{"formula": "Zn3Sc", "sg": "Fm-3m", "xc": "r2SCAN", "reflectance (λ = 450 nm) [%]": 47, "reflectance (λ = 550 nm) [%]": 47, "reflectance (λ = 633 nm) [%]": 54, "reflectance (λ = 650 nm) [%]": 54}
{"formula": "In2CrV3C2", "sg": "P3m1", "xc": "r2SCAN", "mean Bader effective charge Q_B of V [e]": 1.20, "mean Bader effective charge Q_B of Cr [e]": 1.01, "mean Bader effective charge Q_B of In [e]": -0.50, "mean Bader effective charge Q_B of C [e]": -1.80}
{"formula": "CuPt6Ni", "sg": "P4/mmm", "xc": "r2SCAN", "formation enthalpy [eV per atom]": -0.1}
{"formula": "Co5Sc2B4", "sg": "Fmmm", "xc": "r2SCAN", "zz component of the Sc electric-field-gradient tensor in its principal axis system [×10²¹ V/m²]": 2.56, "asymmetry parameter η of the Sc EFG tensor": 0.82, "Sc quadrupolar coupling magnitude [MHz]": 13.6, "position of the highest-frequency peak in the scandium NQR spectrum [MHz]": 2.71, "zz component of the B electric-field-gradient tensor in its principal axis system [×10²¹ V/m²]": 0.92, "asymmetry parameter η of the B EFG tensor": 0.74}
{"formula": "RhMn", "sg": "Cmmm", "xc": "r2SCAN", "hyperbolic bandwidth [eV]": 0.00, "mean interband ε″ (800–2500 nm)": 47}
{"formula": "Ni3Mg2As", "sg": "R-3m", "xc": "r2SCAN", "compression modulus [GPa]": 132}
{"formula": "gamma-PdCl2", "sg": "P21/c", "xc": "r²SCAN+rVV10", "first-order pressure coefficient of the electronic gap [meV/GPa]": -43.4, "calculated band gap volume deformation potential [eV]": 0.95, "calculated slope of the minimum direct gap vs. ln(V/V_0) [eV]": 0.43, "hydrostatic bulk modulus [GPa]": 21.8}
{"formula": "Al2Pt5La", "sg": "Immm", "xc": "r2SCAN", "rigidity modulus [GPa]": 62.4, "Young modulus [GPa]": 166, "Poisson ratio": 0.33, "calculated density [g/cc]": 13.8, "hydrostatic bulk modulus [GPa]": 162, "universal elastic anisotropy index": 0.35}
{"formula": "GaMnCuO4", "sg": "P4122", "xc": "HSE06", "calculated min. direct gap [eV]": 0.89}
{"formula": "RbSrIrH6", "sg": "F-43m", "xc": "r2SCAN", "volume per atom [Å3/atom]": 14}
{"formula": "PuSr2Rb3O6", "sg": "C2/m", "xc": "r²SCAN+U", "minimum plutonium–oxygen bond distance d_min [Å]": 2.18, "minimum strontium–oxygen bond distance d_min [Å]": 2.54, "minimum rubidium–oxygen bond distance d_min [Å]": 2.85}
{"formula": "Au3IrSr2Ge4", "sg": "P-4m2", "xc": "r2SCAN", "N(E_F) [per eV per atom]": 0.48}
{"formula": "Mg2CrO5B", "sg": "Pbam", "xc": "r²SCAN+U", "maximum integrated spin magnetization within an atomic sphere [μ_B]": 2.41, "relative energy of the lowest-lying non-altermagnetic spin structure (lowest altermagnet taken as zero) [meV per magnetic atom]": -0.7}
{"formula": "Al7C3N3", "sg": "P63mc", "xc": "r2SCAN", "reflectance (λ = 450 nm) [%]": 19, "reflectance (λ = 550 nm) [%]": 17, "reflectance (λ = 633 nm) [%]": 16, "reflectance (λ = 650 nm) [%]": 16}
{"formula": "CaSO3", "sg": "P21/m", "xc": "r2SCAN", "rigidity modulus [GPa]": 33.9, "Young modulus [GPa]": 87.9, "Poisson ratio": 0.30, "calculated density [g/cc]": 3.18, "hydrostatic bulk modulus [GPa]": 68.7, "universal elastic anisotropy index": 1.9}
{"formula": "BiInPt2Zr2", "sg": "I-42d", "xc": "r2SCAN", "first-order pressure coefficient of the electronic gap [meV/GPa]": 10.0, "calculated band gap volume deformation potential [eV]": -1.33, "calculated slope of the minimum direct gap vs. ln(V/V_0) [eV]": -1.33, "hydrostatic bulk modulus [GPa]": 133}